DFT results

Compound, System, Method, Remark, Initial-state In 1s binding-energy shift (relative to its element's mean in the defect-free film) [eV], Initial-state In 1s binding-energy shift (relative to the same atom without the defect) [eV]
glassy InGaZnO4, "In atom (bonded to 5 O; 3.73 Å from the defect) at interstitial H (charge -1; as H on metal; nearest metals In at 1.8 Å, Zn at 2.0 Å, In at 2.2 Å, In at 2.7 Å and Zn at 2.8 Å)", r²SCAN, "not checked against measurements; a learned potential made the glass; usually not the lowest form at this charge; without the cell's charged background, about 0.2 eV higher per unit of positive charge; with the core hole its sign may differ", -0.27, -0.04